amorphous SiO2 with 4.1 OH per nm², Si atom (in C6H14NSi; bonded to N and 2 C, and to O of the surface) of the adsorbed product of the step O-H* + SiMe3(NC4H8) → O-SiMe2(NC4H8)* + CH4, coverage 0.69 per nm² | HSE06 ΔSCF on r2SCAN+rVV10 geometries (remark: not checked against measurements; one small patch, and a learned potential made the glass; the surface is metastable, as it has a lower form; the product may have lower forms) | core-level Si 2p3/2 binding-energy shift (relative to Si bonded to N and 3 C in gaseous SiMe3(NC4H8)): 1.33 eV
a-InGaZnO4 (6.9 OH/nm²), Si atom (bonded to H and 3 Cl, and to O of the surface) of intact adsorbed SiHCl3, θ = 0.86 nm⁻² | r2SCAN ΔSCF on r2SCAN+rVV10 geometries (remark: not checked against measurements; one small patch, and a learned potential made the glass; the surface is metastable, as it has a lower form; at best metastable, as a reacted form is lower; a bond of the surface opens) | core-level Si 2p3/2 binding-energy shift (relative to Si bonded to H and 3 Cl in gaseous SiHCl3): -2.26 eV | initial-state part of the Si 2p3/2 shift (relative to Si bonded to H and 3 Cl in gaseous SiHCl3): -0.69 eV | final-state (screening) part of the Si 2p3/2 shift (relative to Si bonded to H and 3 Cl in gaseous SiHCl3): -1.57 eV
bare Ru(0001), Si atom (bonded to N and 3 C; one of 2 alike) of intact adsorbed SiMe3(NHSiMe3), coverage 0.99 per nm² | r2SCAN ΔSCF on r2SCAN+rVV10 geometries (remark: not checked against measurements; at best metastable, as a reacted form is lower) | core-level Si 2p3/2 binding-energy shift (relative to Si bonded to N and 3 C in gaseous SiMe3(NHSiMe3), after adding the adsorbate-free surface's work function): -0.29 eV | initial-state part of the Si 2p3/2 shift (relative to Si bonded to N and 3 C in gaseous SiMe3(NHSiMe3), after adding the adsorbate-free surface's work function): 1.31 eV | final-state (screening) part of the Si 2p3/2 shift (relative to Si bonded to N and 3 C in gaseous SiMe3(NHSiMe3), after adding the adsorbate-free surface's work function): -1.60 eV
2×1-reconstructed Si(100) slab with both atoms of every dimer singly H-terminated, Si atom (in C8H11O2Si; bonded to 2 O and C, and to Si of the surface) of the adsorbed product of the step Si-H* + SiPh(OMe)3 → Si-SiPh(OMe)2* + MeOH, θ = 0.85 nm⁻² | PBEsol ΔSCF on r2SCAN+rVV10 geometries (remark: not checked against measurements; the product may have lower forms) | core-level Si 2p3/2 binding-energy shift (relative to Si bonded to 3 O and C in gaseous SiPh(OMe)3): -1.52 eV
clean (001) face of TiSi2 in the C54 structure, Si atom (in C3H9Si; bonded to 3 C, and to Si of the surface) of reacted SiHMe3 (split into C3H9Si (on Si and Ti) and H (on Si and Ti)), θ = 0.64 nm⁻² | PBEsol ΔSCF on r2SCAN+rVV10 geometries (remark: not checked against measurements; the thin slab distorts; the surface is metastable, as it has a lower form; other products may be lower) | core-level Si 2p3/2 binding-energy shift (relative to Si bonded to H and 3 C in gaseous SiHMe3, after adding the adsorbate-free surface's work function): -1.95 eV
Ir(111), with a quarter layer of O in fcc hollows (2×2), Si atom (bonded to 4 Cl) of intact adsorbed SiCl4, coverage 0.98 per nm² | PBEsol ΔSCF on r2SCAN+rVV10 geometries (remark: not checked against measurements; at best metastable, as a reacted form is lower) | core-level Si 2p3/2 binding-energy shift (relative to Si bonded to 4 Cl in gaseous SiCl4, after adding the adsorbate-free surface's work function): -1.29 eV
bare RuAl(110), Si atom (bonded to H and 3 N) of intact adsorbed SiH(NMe2)3, coverage 1.00 per nm² | r2SCAN ΔSCF on r2SCAN+rVV10 geometries (remark: not checked against measurements; at best metastable, as a reacted form is lower; the hole is probably overscreened in this small cell) | core-level Si 2p3/2 binding-energy shift (relative to Si bonded to H and 3 N in gaseous SiH(NMe2)3, after adding the adsorbate-free surface's work function): 0.52 eV | final-state (screening) part of the Si 2p3/2 shift (relative to Si bonded to H and 3 N in gaseous SiH(NMe2)3, after adding the adsorbate-free surface's work function): -1.96 eV
pristine NiSi(010) in the Pnma setting with b as the smallest lattice parameter, Si atom (in C3H9Si; bonded to 3 C, and to Si of the surface) of reacted SiMe3F (split into C3H9Si (on Si) and F (on Si)), θ = 0.89 nm⁻² | RPBE ΔSCF on r2SCAN+rVV10 geometries (remark: not checked against measurements; the thin slab distorts; the surface is metastable, as it has a lower form; other products may be lower) | core-level Si 2p3/2 binding-energy shift (relative to Si bonded to F and 3 C in gaseous SiMe3F, after adding the adsorbate-free surface's work function): -2.91 eV
bare Cu(111), Si atom (in H2ISi; bonded to 2 H and I, and to 3 Cu of the surface) of reacted SiH2I2 (split into H2ISi (on Cu) and I (on Cu)), coverage 1.14 per nm² | r2SCAN ΔSCF on r2SCAN+rVV10 geometries (remark: not checked against measurements; other products may be lower) | core-level Si 2p3/2 binding-energy shift (relative to Si bonded to 2 H and 2 I in gaseous SiH2I2, after adding the adsorbate-free surface's work function): -3.28 eV | initial-state part of the Si 2p3/2 shift (relative to Si bonded to 2 H and 2 I in gaseous SiH2I2, after adding the adsorbate-free surface's work function): -0.37 eV | final-state (screening) part of the Si 2p3/2 shift (relative to Si bonded to 2 H and 2 I in gaseous SiH2I2, after adding the adsorbate-free surface's work function): -2.91 eV
bare a-Al2O3 surface, Si atom (in Cl2Si; bonded to 2 Cl, and to 2 O of the surface) of reacted SiCl4 (split into Cl2Si (on O) and 2 × Cl (on Al)), θ = 0.90 nm⁻² | r2SCAN ΔSCF on r2SCAN+rVV10 geometries (remark: not checked against measurements; one small patch, and a learned potential made the glass; other products may be lower) | core-level Si 2p3/2 binding-energy shift (relative to Si bonded to 4 Cl in gaseous SiCl4): -0.47 eV | initial-state part of the Si 2p3/2 shift (relative to Si bonded to 4 Cl in gaseous SiCl4): 0.13 eV | final-state (screening) part of the Si 2p3/2 shift (relative to Si bonded to 4 Cl in gaseous SiCl4): -0.60 eV
β-Si3N4(0001) termination carrying 6.0 NH2 + 6.0 NH per nm², Si atom (in H4NSi; bonded to 2 H and N, and to N of the surface) of the adsorbed product of the step N-SiH2I* + NH3 → N-SiH2(NH2)* + HI (earlier: SiH2I2 binds at N-H and loses I as HI), θ = 0.67 nm⁻² | r2SCAN ΔSCF on r2SCAN+rVV10 geometries (remark: not checked against measurements; the product may have lower forms) | core-level Si 2p3/2 binding-energy shift (relative to Si bonded to 2 H and 2 I in gaseous SiH2I2): -2.64 eV | initial-state part of the Si 2p3/2 shift (relative to Si bonded to 2 H and 2 I in gaseous SiH2I2): -2.32 eV | final-state (screening) part of the Si 2p3/2 shift (relative to Si bonded to 2 H and 2 I in gaseous SiH2I2): -0.32 eV
hydroxylated monoclinic HfO2(-111), with 2.3 terminal OH and 2.3 bridging OH per nm², Si atom (in C3H9Si; bonded to 3 C, and to O of the surface) of reacted SiMe3Cl (split into C3H9Si (on O) and Cl (on Hf)), coverage 0.76 per nm² | r2SCAN ΔSCF on r2SCAN+rVV10 geometries (remark: not checked against measurements; other products may be lower) | core-level Si 2p3/2 binding-energy shift (relative to Si bonded to 3 C and Cl in gaseous SiMe3Cl): -0.65 eV | initial-state part of the Si 2p3/2 shift (relative to Si bonded to 3 C and Cl in gaseous SiMe3Cl): 0.19 eV | final-state (screening) part of the Si 2p3/2 shift (relative to Si bonded to 3 C and Cl in gaseous SiMe3Cl): -0.84 eV